Relaxed structures from a DFT study of these cases:
- the etch step (*Ge)(*GeH)2GeH + F2(g) → (*Ge)(*GeH)2GeF + HF(g) (F2 replacing H) on Ge(110), with one H on each top Ge atom
- the etch step F2(g) → 2 F (together on the site's own Ge), with the surface's Ge-Ge and Ge-Ge parted, and Ge-Ge formed (the first reaction of F2 near the Ge-H end group's bond of (*Ge)(*GeH)2GeH) on Ge(110), with one H on each top Ge atom

They can include metastable forms, forms that only their symmetry keeps from distorting, and reference structures, such as a clean host or a free molecule. Many lattices were held, and may come from another functional. Learned potentials proposed many of the starting structures, and made any amorphous part.

A slab (2 F, 60 Ge and 24 H atoms), relaxed in r2SCAN+rVV10 with the first 24 atoms held:
86
Lattice="11.9997 0 0 0 11.3135 0 0 0 25" pbc="T T F"
H 2 0.518 6
H 6 0.518 6
H 10 0.518 6
H 0 3.724 6
H 4 3.724 6
H 8 3.724 6
H 2 6.175 6
H 6 6.175 6
H 10 6.175 6
H 0 9.381 6
H 4 9.381 6
H 8 9.381 6
Ge 2 1.414 7.253
Ge 6 1.414 7.253
Ge 10 1.414 7.253
Ge 0 2.828 7.253
Ge 4 2.828 7.253
Ge 8 2.828 7.253
Ge 2 7.071 7.253
Ge 6 7.071 7.253
Ge 10 7.071 7.253
Ge 0 8.485 7.253
Ge 4 8.485 7.253
Ge 8 8.485 7.253
Ge 2.005 0.006 9.237
Ge 6.002 0 9.239
Ge 10.002 0.001 9.243
Ge 3.998 4.244 9.243
Ge 7.997 4.241 9.242
Ge 11.994 4.234 9.238
Ge 1.988 5.648 9.232
Ge 6 5.656 9.238
Ge 10.001 5.657 9.236
Ge 0.01 9.906 9.235
Ge 3.998 9.898 9.236
Ge 8.002 9.901 9.239
Ge 2.005 1.414 11.236
Ge 5.994 1.413 11.242
Ge 9.999 1.41 11.246
Ge 4.001 2.833 11.245
Ge 8.004 2.827 11.247
Ge 11.998 2.827 11.238
Ge 1.986 7.036 11.24
Ge 6 7.07 11.232
Ge 10.021 7.104 11.207
Ge 3.976 8.448 11.204
Ge 0.014 8.512 11.241
Ge 8.001 8.491 11.238
Ge 2.005 0.004 13.232
Ge 11.997 4.235 13.233
Ge 8.036 4.314 13.189
Ge 2.014 5.612 13.239
Ge 6.013 5.678 13.242
Ge 10.041 5.718 13.205
Ge 3.952 9.825 13.204
Ge 11.988 9.938 13.239
Ge 5.951 11.23 13.176
Ge 9.957 0.025 13.265
Ge 4.048 4.218 13.263
Ge 7.987 9.884 13.251
Ge 2.021 1.446 15.203
Ge 0.005 2.795 15.204
Ge 1.973 7.045 15.199
Ge 6.006 7.073 15.237
Ge 10.022 7.139 15.201
Ge 3.974 8.409 15.205
Ge 0.023 8.503 15.198
Ge 7.993 8.478 15.241
Ge 9.975 1.431 15.273
Ge 4.052 2.811 15.268
Ge 5.576 0.909 15.353
Ge 8.444 3.326 15.37
F 7.178 0.821 16.127
F 6.861 3.364 16.201
H 9.172 4.378 16.238
H 4.842 11.204 16.245
H 1.989 0.537 16.458
H 9.984 0.559 16.545
H 0.033 3.708 16.456
H 4.041 3.688 16.535
H 6.006 6.148 16.476
H 1.94 6.157 16.467
H 10.086 6.265 16.474
H 3.915 9.289 16.473
H 0.053 9.391 16.466
H 7.998 9.388 16.489

A slab (2 F, 60 Ge and 24 H atoms), relaxed in r2SCAN+rVV10 with the first 24 atoms held:
86
Lattice="11.9997 0 0 0 11.3135 0 0 0 25" pbc="T T F"
H 2 0.518 6
H 6 0.518 6
H 10 0.518 6
H 0 3.724 6
H 4 3.724 6
H 8 3.724 6
H 2 6.175 6
H 6 6.175 6
H 10 6.175 6
H 0 9.381 6
H 4 9.381 6
H 8 9.381 6
Ge 2 1.414 7.253
Ge 6 1.414 7.253
Ge 10 1.414 7.253
Ge 0 2.828 7.253
Ge 4 2.828 7.253
Ge 8 2.828 7.253
Ge 2 7.071 7.253
Ge 6 7.071 7.253
Ge 10 7.071 7.253
Ge 0 8.485 7.253
Ge 4 8.485 7.253
Ge 8 8.485 7.253
Ge 0.013 4.254 9.247
Ge 8.004 4.28 9.188
Ge 5.98 5.664 9.241
Ge 10.009 5.664 9.237
Ge 7.994 9.892 9.235
Ge 11.993 9.877 9.249
Ge 1.992 11.309 9.245
Ge 5.99 11.299 9.226
Ge 10.001 11.304 9.229
Ge 3.996 4.233 9.257
Ge 2.024 5.681 9.262
Ge 3.992 9.893 9.254
Ge 8.001 2.853 11.131
Ge 1.991 1.413 11.242
Ge 6.029 1.42 11.193
Ge 9.994 1.411 11.212
Ge 11.992 2.835 11.239
Ge 11.989 8.432 11.237
Ge 7.973 8.46 11.219
Ge 4.005 2.809 11.264
Ge 9.96 7.023 11.27
Ge 2.032 7.088 11.29
Ge 5.967 7.06 11.256
Ge 4.039 8.584 11.333
Ge 7.88 4.126 13.201
Ge 0.046 9.854 13.204
Ge 8.025 9.882 13.192
Ge 10.05 11.237 13.157
Ge 2.001 0.021 13.25
Ge 6.242 0.252 13.33
Ge 3.968 4.207 13.291
Ge 11.936 4.228 13.254
Ge 1.967 5.648 13.287
Ge 5.957 5.639 13.263
Ge 9.907 5.582 13.279
Ge 4.128 10.097 13.361
Ge 7.508 2.149 14.653
Ge 9.758 1.302 15.123
Ge 1.719 1.403 15.232
Ge 11.708 2.775 15.205
Ge 2.007 7.145 15.227
Ge 5.992 7.089 15.227
Ge 9.969 7.065 15.224
Ge 4.025 8.53 15.241
Ge 7.99 8.478 15.189
Ge 11.971 8.467 15.201
Ge 3.505 3.051 15.424
H 6.835 2.628 15.958
H 2.884 4.184 16.282
H 9.776 0.407 16.387
H 7.978 9.401 16.433
H 11.936 9.389 16.445
H 1.774 0.477 16.469
H 11.712 3.649 16.482
H 5.992 6.188 16.486
H 9.959 6.201 16.508
H 2.034 6.31 16.528
H 4.031 9.345 16.56
H 5.654 0.781 17.171
Ge 4.848 2.085 17.201
F 5.797 3.276 18.049
F 3.574 1.782 18.361
